Simulation summary

Within TASK on r2SCAN geometries, Zn$_2$SnO$_4$ (P$_{4122}$) with 25% of the Sn sites occupied by Mo (3.1×10²¹ cm⁻³) (periodic neutral impurities, r2SCAN lattice of the undoped host, spin-orbit coupling neglected) (remark: not checked against measurements) is found to have a band center of the minority-spin Mo d impurity band in the conduction band relative to E$_{VBM}$ of 4.58 eV, an E$_{min}$ − E$_{VBM}$ of the minority-spin Mo d level in the conduction band of 3.98 eV, a top of the spin-minority Mo d states lying in the conduction band relative to the valence band maximum of 5.20 eV, an occupancy of the minority-spin Mo d level in the conduction band of 0.0 % and a Mo-projected weight of the minority-spin Mo d level within the conduction band of 76 %.